crystal; system; theory; remark; result
single Cr adatom at a square-microfacet (A-type) step on the Ni(111) surface; -; transition-state theory on r²SCAN+rVV10 with RPBE's prefactor; "this method missed its lab check on barriers; the prefactor is assumed, and may be tenfold off"; "exchange-mediated step-descent rate per path, 25 °C 0.47 s⁻¹; exchange-mediated step-descent rate per path, 100 °C 150 s⁻¹; exchange-mediated step-descent rate per path, 250 °C 110000 s⁻¹; exchange-mediated step-descent rate per path, 400 °C 4.3e+06 s⁻¹"
the reaction CO2* → CO* + O* on Ru(10-15) precovered with 8.9 CO per nm²; 1.35 nm² cell; r²SCAN+rVV10//rev-vdW-DF2; "not checked against measurements; the layer rearranges into a higher form than its reference, and a lower one may exist; the search may have missed a lower arrangement of the layer"; ΔE_rxn (species adsorbed separately) -0.46 eV